With PET-OMat-S (machine-learned potential), we obtain for monoclinic Sc₄Rh₈Zn₂InGe in No. 12 a shear modulus (Hill average) of 69.26 GPa, a Young's modulus (Hill average) of 180.3 GPa, a highest zone-centre vibration of the computed cell of 261.3 cm⁻¹, an energy of mixing from Sc2Rh4ZnIn and Sc2Rh4ZnGe in the R-3m structure of -2.763 meV/atom, a Poisson's ratio (Hill average) of 0.302 and a longitudinal speed of sound in a polycrystal of 5.264 km/s.
With PET-OMat-S (machine-learned potential), we obtain for tetragonal Ru₇CuAl₆ in No. 123 a shear modulus (Hill average) of 91.08 GPa, a Young's modulus (Hill average) of 236.6 GPa, an elastic constant C11 of 271.1 GPa, an elastic constant C12 of 159.3 GPa, an elastic constant C13 of 158.4 GPa and an elastic constant C33 of 268.2 GPa.
With Stillinger-Weber (force field), we obtain for Hg5SeTe4 in Cm a shear modulus (Hill average) of 15.06 GPa, a Young's modulus (Hill average) of 40.55 GPa, a Poisson's ratio (Hill average) of 0.346, a longitudinal speed of sound in a polycrystal of 2.807 km/s, a transverse speed of sound in a polycrystal of 1.361 km/s and an elastic Debye temperature of 142.7 K.
Calculations on monoclinic Cd₂Ir₂Al₃Sn in No. 8 with PET-MAD-S 1.6 (machine-learned potential) yield a shear modulus (Hill average) of 36.78 GPa, a Young's modulus (Hill average) of 98.07 GPa, a highest zone-centre vibration of the computed cell of 332.8 cm⁻¹, an energy of mixing from CdIrSn2 and CdIrAl2 in the Cmcm structure of -4.311 meV/atom, a Poisson's ratio (Hill average) of 0.333 and a longitudinal speed of sound in a polycrystal of 3.978 km/s.
With PET-OMat-S (machine-learned potential), we obtain for tetragonal FeCo₂Pt in No. 99 a shear modulus (Hill average) of 73.81 GPa, a Young's modulus (Hill average) of 195.0 GPa, an elastic constant C11 of 307.0 GPa, an elastic constant C12 of 70.43 GPa, an elastic constant C13 of 161.7 GPa and an elastic constant C33 of 235.1 GPa.
With MACE-MPA-0 (machine-learned potential), we obtain for orthorhombic Mg₅In₆Ga in No. 71 a shear modulus (Hill average) of 11.12 GPa, a Young's modulus (Hill average) of 30.49 GPa, a Poisson's ratio (Hill average) of 0.371, a longitudinal speed of sound in a polycrystal of 3.230 km/s, a transverse speed of sound in a polycrystal of 1.463 km/s and an elastic Debye temperature of 171.6 K.
With PET-MAD-S 1.6 (machine-learned potential), we obtain for rhombohedral HfTaNb₂C₄ in No. 160 a shear modulus (Hill average) of 149.6 GPa, a Young's modulus (Hill average) of 371.6 GPa, an elastic constant C11 of 433.6 GPa, an elastic constant C12 of 123.9 GPa, an elastic constant C13 of 166.3 GPa and an elastic constant C33 of 379.3 GPa.
With PET-MAD-S 1.6 (machine-learned potential), we obtain for rhombohedral Y₄Ir₂Pd in No. 166 a shear modulus (Hill average) of 28.97 GPa, a Young's modulus (Hill average) of 77.75 GPa, an elastic constant C11 of 118.0 GPa, an elastic constant C12 of 62.31 GPa, an elastic constant C13 of 68.20 GPa and an elastic constant C33 of 103.9 GPa.
Calculations on tetragonal BaZn₂AlGe in No. 107 with MACE-MPA-0 (machine-learned potential) yield a shear modulus (Hill average) of 29.92 GPa, a Young's modulus (Hill average) of 74.63 GPa, an elastic constant C11 of 85.82 GPa, an elastic constant C12 of 21.76 GPa, an elastic constant C13 of 37.70 GPa and an elastic constant C33 of 76.80 GPa.
Calculations on monoclinic SnGeBi₄Se₈ in No. 8 with PET-MAD-S 1.6+D3(BJ) (machine-learned potential) yield a shear modulus (Hill average) of 18.94 GPa, a Young's modulus (Hill average) of 48.03 GPa and a Poisson's ratio (Hill average) of 0.268.
With DFT (r2SCAN), we obtain for tetragonal Yb₄H₄BrCl₃ in No. 107 a shear modulus (Hill average) of 20.71 GPa, a Young's modulus (Hill average) of 50.23 GPa, an energy of mixing from YbHCl and YbHBr in the P4/nmm structure of 7.589 meV/atom, a Poisson's ratio (Hill average) of 0.213, a longitudinal speed of sound in a polycrystal of 2.830 km/s and a transverse speed of sound in a polycrystal of 1.709 km/s.
Calculations on rhombohedral CdHg₄Se₂Te₃ in No. 160 with MACE-MPA-0 (machine-learned potential) yield a shear modulus (Hill average) of 13.48 GPa, a Young's modulus (Hill average) of 36.05 GPa, an elastic constant C11 of 60.58 GPa, an elastic constant C12 of 28.52 GPa, an elastic constant C13 of 22.96 GPa and an elastic constant C33 of 63.32 GPa.